Q: What does r2SCAN+rVV10 give for methylsilane adsorbed on NH₂/NH-terminated amorphous Si₃N₄ (4.3 NH₂/nm², 4.3 NH/nm²) (1.16 nm² supercell) (remark: one patch of a glass that a learned potential made; the slab has a lower form)?
A: The nearest-neighbor distance from the molecule's Si to surface N is 3.05 angstrom and the total Bader charge of the adsorbed molecule is -0.02 e.